Computed values

rev-vdW-DF2 with HSE06 band edges gives a Cd-for-Si substitution in 3C-silicon carbide (using elemental reference phases for the atomic chemical potentials) (remark: not converged with the cell's size; not checked against measurements) a formation energy with Fermi level in mid gap of 6.16 eV and a most stable charge with Fermi level in mid gap of 0.00 e.
HSE06 predicts that P at an interstitial site in LiNbO3-type lithium tantalate (using elemental reference phases for the atomic chemical potentials) (remark: a lower state may be missing; an unsure finite-size correction; not checked against measurements) has a formation energy with Fermi level in mid gap of -1.40 eV, a most stable charge with Fermi level in mid gap of 5 e and a formation energy with Fermi level at valence band top (charge +5) of -15.12 eV.
HSE06 predicts that As at an interstitial site in hafnium oxide in Pca2₁, no. 29 (using elemental reference phases for the atomic chemical potentials) (remark: a lower state may be missing; not converged with the cell's size; not checked against measurements) has a formation energy with Fermi level in mid gap of 6.91 eV, a most stable charge with Fermi level in mid gap of 3 e and a formation energy with Fermi level at valence band top (charge +3) of -2.20 eV.
rev-vdW-DF2 with HSE06 band edges gives Cl at an interstitial site in bixbyite dysprosium oxide (using elemental reference phases for the atomic chemical potentials) (remark: a lower state may be missing; the guest may have taken a host atom's site; the guest's 4f shell is frozen; not checked against measurements) a formation energy with Fermi level in mid gap of 1.54 eV and a most stable charge with Fermi level in mid gap of -1 e.
HSE06 gives a Cu-for-Ti substitution in rutile titanium dioxide in P4₂/mnm, no. 136 (using elemental reference phases for the atomic chemical potentials) (remark: a hybrid suits this metal reservoir poorly; not checked against measurements) a formation energy with Fermi level in mid gap of 8.38 eV, a most stable charge with Fermi level in mid gap of -2 e, a formation energy with Fermi level at valence band top (charge -1) of 10.84 eV, a formation energy with Fermi level at valence band top (charge -2) of 11.78 eV and a formation energy with Fermi level at valence band top (charge -3) of 14.71 eV.
HSE06 predicts that a Zn-for-Si substitution in sinoite (disilicon dinitride oxide) (using elemental reference phases for the atomic chemical potentials) (remark: not checked against measurements) has a formation energy with Fermi level in mid gap of 4.47 eV, a most stable charge with Fermi level in mid gap of -2 e, a formation energy with Fermi level at valence band top (charge +2) of 7.19 eV, a formation energy with Fermi level at valence band top (charge +1) of 7.46 eV, a formation energy with Fermi level at valence band top (charge 0) of 7.91 eV and a formation energy with Fermi level at valence band top (charge -1) of 9.18 eV.
HSE06 gives a N-for-S substitution in 1T-hafnium disulfide (using elemental reference phases for the atomic chemical potentials) (remark: not checked against measurements) a formation energy with Fermi level in mid gap of 1.25 eV, a most stable charge with Fermi level in mid gap of -1 e and a formation energy with Fermi level at valence band top (charge -1) of 2.17 eV.
HSE06 gives a Nb-for-Sn substitution in alpha-tin monoxide in P4/nmm, no. 129 (using elemental reference phases for the atomic chemical potentials) (remark: an unsure finite-size correction; a hybrid suits this metal reservoir poorly; not checked against measurements) a formation energy with Fermi level in mid gap of -0.20 eV, a most stable charge with Fermi level in mid gap of 2 e, a formation energy with Fermi level at valence band top (charge +2) of -0.55 eV and a formation energy with Fermi level at valence band top (charge +1) of -0.35 eV.
HSE06 gives an Y-for-Si substitution in quartz (silica) in P3₂21, no. 154 (using elemental reference phases for the atomic chemical potentials) (remark: a hybrid suits this metal reservoir poorly; not checked against measurements) a formation energy with Fermi level in mid gap of 0.96 eV and a formation energy with Fermi level at valence band top (charge -1) of 4.87 eV.
r2SCAN with HSE06 band edges predicts that a Ba-for-Cu substitution in cuprite cuprous oxide (using elemental reference phases for the atomic chemical potentials) (remark: not converged with the cell's size; not checked against measurements) has a formation energy with Fermi level in mid gap of -2.62 eV and a most stable charge with Fermi level in mid gap of 1 e.
r2SCAN with HSE06 band edges predicts that an Y-for-Hf substitution in ordered Hf₀.₅Zr₀.₅O₂ in P2₁, no. 4 (ordered compound, μi set to the pure elements) (remark: not checked against measurements) has a formation energy with Fermi level in mid gap of 0.66 eV and a most stable charge with Fermi level in mid gap of -1 e.
HSE06 predicts that a Mo-for-As substitution in monoclinic arsenic triselenide (Wyckoff site 4e with 3 Se neighbors at an average distance of 2.43 Å, chemical potentials set to those of the pure elements) (remark: a lower state may be missing; a hybrid suits this metal reservoir poorly; not checked against measurements) has a formation energy with Fermi level in mid gap of 0.64 eV, a most stable charge with Fermi level in mid gap of 0.00 e, a formation energy with Fermi level at valence band top (charge +2) of 0.01 eV, a formation energy with Fermi level at valence band top (charge +1) of 0.11 eV, a formation energy with Fermi level at valence band top (charge 0) of 0.64 eV and a formation energy with Fermi level at valence band top (charge -1) of 2.29 eV.